Calculated properties

When In$_{6}$AsP$_{5}$ [#157] is calculated with HSE, the volume is 26 Å³ per atom.

When Be$_{2}$Cd$_{3}$SSe$_{4}$ [#119] (biaxial ε$_{∥}$ = +3%, (001) plane) is calculated with HSE, the out-of-plane strain normal to (001) is -3.235 %.